Computed values

At the PBEsol on r2SCAN geometries level, W on Ir's site in IrO2 (space group P42/mnm) (remark: not checked against measurements) shows a W impurity formation energy, referenced to bulk W and bulk Ir of -3.14 eV.
At the RPBE on rescaled r2SCAN geometries level, P in an interstitial position in nickel monoaluminide (space group No. 221) (most stable site, P taken from P2 gas) (remark: not checked against measurements) shows a solution energy without ZPE correction of 3.04 eV and a solution energy with zero-point vibrational energy (ZPVE) evaluated at the r2SCAN level of 3.09 eV.